CaYPS (P4/mmm, tetragonal), (100) biaxial strain, ε_∥ = -2.4%, ε_⊥ = 0 by DFT-PBEsol => average nearest-neighbor distance ⟨d_NN⟩ 2.753 Å, shortest Y–neighbor distance in the first coordination shell 2.753 Å, distance from yttrium to the furthest atom in its first coordination sphere 2.769 Å
GeSi5C6 (P3m1), on the lattice of SnSi5C6 by DFT-PBEsol => average nearest-neighbor distance ⟨d_NN⟩ 1.931 Å, ⟨d_NN⟩ (Ge site, 4-fold coordination) 1.978 Å
CdZnNBr (R3m, rhombohedral), using the MgZnNBr cell parameters by PBE+D3(BJ) => average nearest-neighbor distance ⟨d_NN⟩ 2.321 Å, ⟨d_NN⟩ (Cd site, 3-fold coordination) 2.356 Å
ZrSi (Cmmm), on the lattice of TiSi by DFT-PBEsol => average nearest-neighbor distance ⟨d_NN⟩ 2.617 Å, ⟨d_NN⟩ (Zr site, 12-fold coordination) 2.720 Å
MoReS3Se (P3m1, trigonal), +3% [1-100] uniaxial strain, lateral dimensions fixed by PBE+D3(BJ) => average nearest-neighbor distance ⟨d_NN⟩ 2.417 Å, shortest Re–neighbor distance in the first coordination shell 2.361 Å, distance from rhenium to the furthest atom in its first coordination sphere 2.591 Å
NbWCN (Pmm2), -4.5% biaxial strain in the (010) plane, other dimensions held by DFT-PBEsol => average nearest-neighbor distance ⟨d_NN⟩ 2.110 Å, shortest N–neighbor distance in the first coordination shell 2.134 Å, distance from nitrogen to the furthest atom in its first coordination sphere 2.149 Å
Al8P7As (Cm), on the lattice of Ga8P7As by DFT-PBEsol => average nearest-neighbor distance ⟨d_NN⟩ 2.291 Å, ⟨d_NN⟩ (Al site, 4-fold coordination) 2.409 Å
In2Al2N3As (Pm, monoclinic), shear strain of +2.25% between the [100] and [010] directions by DFT-PBEsol => average nearest-neighbor distance ⟨d_NN⟩ 2.033 Å, shortest As–neighbor distance in the first coordination shell 2.342 Å, distance from arsenic to the furthest atom in its first coordination sphere 2.554 Å
Au2Cu2InSn (I4mm, tetragonal), shear strain of +3.38% between the [110] and [001] directions by DFT-r2SCAN => average nearest-neighbor distance ⟨d_NN⟩ 2.685 Å, shortest Sn–neighbor distance in the first coordination shell 2.761 Å, distance from tin to the furthest atom in its first coordination sphere 2.978 Å
FeRhO4, sheet by DFT-PBEsol => average nearest-neighbor distance ⟨d_NN⟩ 1.899 Å, vertical height h between the lowest and highest atoms 1.908 Å, lattice constant a 2.927 Å, b 5.106 Å, ⟨d_NN⟩ (Rh site, 6-fold coordination) 1.991 Å
ordered ScCI0.5Br0.5, sheet by DFT-PBE => average nearest-neighbor distance ⟨d_NN⟩ 2.113 Å, vertical height h between the lowest and highest atoms 6.386 Å, lattice constant a 3.656 Å, b 6.870 Å, first-shell ⟨d⟩ at the Sc site 2.393 Å
Hf2NbTi3C6 (C2/m), -3.6% biaxial strain in the (001) plane, other dimensions held by DFT-r2SCAN => average nearest-neighbor distance ⟨d_NN⟩ 2.137 Å, shortest Ti–neighbor distance in the first coordination shell 2.112 Å, distance from titanium to the furthest atom in its first coordination sphere 2.219 Å
Sr2MgReO6 (Fm-3m, cubic), shear strain of +2.4% between the [001] and [110] directions by DFT-PBE => average nearest-neighbor distance ⟨d_NN⟩ 2.117 Å, shortest Sr–neighbor distance in the first coordination shell 2.790 Å, distance from strontium to the furthest atom in its first coordination sphere 2.851 Å
CoNi2Al6 (P-3m1, trigonal), using the CoNi2Si6 cell parameters by DFT-PBE => average nearest-neighbor distance ⟨d_NN⟩ 2.331 Å, first-shell ⟨d⟩ at the Al site 2.456 Å
Sb2GaP2As (P3m1, trigonal), using the In2GaP2As cell parameters by DFT-PBEsol => average nearest-neighbor distance ⟨d_NN⟩ 2.432 Å, ⟨d_NN⟩ (Sb site, 4-fold coordination) 2.596 Å
ordered W0.5Mo0.5Te2, sheet by DFT-PBE => average nearest-neighbor distance ⟨d_NN⟩ 2.737 Å, vertical height h between the lowest and highest atoms 3.621 Å, lattice constant a 3.558 Å, b 6.162 Å, ⟨d_NN⟩ (Te site, 3-fold coordination) 2.738 Å